Task: estimate the r²SCAN+rVV10 result for CuIn3P2S2 (space group P-4m2).
Answer: lattice thermal conductivity along the most conductive direction at room temperature (BTE, r2SCAN) 9.85 W m-1 K-1

Q: What does r²SCAN+D4 give for the (0001) surface of ZrB (zirconium monoboride) (space group R-3m)?
A: The vacuum work function is 4.71 eV.
Experimentally, ZrB (Fm-3m) has a work function of 4.48 eV.

Q: What does the bands' velocities (r²SCAN, with PBEsol's spin-orbit correction) give for intermetallic Ta3Be2 (space group P4/mbm)?
A: The plasma frequency (r2SCAN, with any SOC correction) is 4.58 eV.

Q: What does r²SCAN+rVV10 give for the gallium tin telluride Ga6SnTe10 (space group C2)?
A: The volume per atom is 31.7 Å³/atom.

Q: What does DFT (r2SCAN) give for LaRh6Si4 (space group P-6m2)?
A: The formation enthalpy is -1.03 eV per atom.

Task: estimate the DD-RSH-CAM with spin-orbit coupling result for wurtzite-stannite copper zinc germanium sulfide (space group Pmn21).
Answer: calculated bandgap energy 2.29 eV
Measurements on Cu2ZnGeS4 (Pmn21) find a band gap of 2.1 eV (orthorhombic).

Q: What does r²SCAN+rVV10 give for the (110) surface of lithium beryllium iodide Li2BeI4 (space group I-42m)?
A: The surface energy γ is 0.23 J/m².

Task: estimate the DFT (r2SCAN) result for Li8As2Te (space group R-3m).
Answer: calculated density 2.82 g cm⁻³, ΔE vs. competing phases 15 meV per atom and E_coh 2.78 eV per atom